Computed values

According to HSE06@PBE, the (001) surface plane of BiGaO$_{3}$ [C2/m] (6.9 Å thick) has an E$_{vac}$ − E$_{VBM}$ of 6.55 eV. At the r2SCAN+rVV10 level, an atomically thin sheet of Nb$_{2}$STe$_{2}$Se shows an E$_{vac}$ − E$_{F}$ of 5.19 eV. At the PBE+D3 level, an atomically thin sheet of brucite MgH$_{2}$O$_{2}$ [P-3m1] (3-layer) shows an energy of cleavage of 0.90 J/m². At the HSE06@PBE level, zinc fluoride (ZnF$_{2}$) [Fm-3m] shows a calculated bandgap energy of 5.78 eV. Experimentally, ZnF2 (P42/mnm) has a band gap of 7.0 eV.